Computed values

- LiBiV$_{2}$O$_{7}$ in C2, No. 5, uniaxial [001] strain of +0.8%: PBEsol longest Bi–neighbour distance in the first coordination sphere 2.463 Å, average transverse strain -0.287 %
- Na$_{4}$AuBiS$_{4}$ in C2/m, No. 12, uniaxial [010] strain of -1.2%: PBEsol longest Bi–neighbour distance in the first coordination sphere 2.753 Å, average transverse strain 0.428 %
- AgInBi in Imm2, -2% uniaxial strain along [010]: r2SCAN longest Bi–neighbour distance in the first coordination sphere 3.627 Å, average transverse strain 0.772 %
- alpha-BiB$_{3}$O$_{6}$: PBEsol longest Bi–neighbour distance in the first coordination sphere 2.595 Å